DFT results

| compound | symmetry | theory | remark | energy of mixing from PdTe5 and PdSe5 in the P2/m structure [meV/atom] |
|---|---|---|---|---|
| PdTe2Se3 | Pm | DFT (PBEsol) | doubtful: the cell and its end members may not have kept one structure | -27.36 |
| PdTeSe4 | P2/m | PET-OMAD-S (machine-learned potential) | doubtful: the cell and its end members may not have kept one structure | -14.87 |